| Crystal | System | Method | Remark | Result |
|---|---|---|---|---|
| N-doped tetragonal (P42/nmc) HfO2 with N on 9.38% of anion sites and charge-compensating O vacancies on 4.69% of O sites | variable-cell relaxation to zero stress, Hf32O55N6 supercell | r2SCAN+rVV10 | - | V/N_cation 32.69 Å³ |
| gas-phase EI fragmentation As(O)H2 + e⁻ → [AsH2]⁺ + O + 2e⁻ | - | CCSD(T)//ωB97X-D3(BJ) | not checked against measurements | thermochemical onset at 0 K 12.63 eV |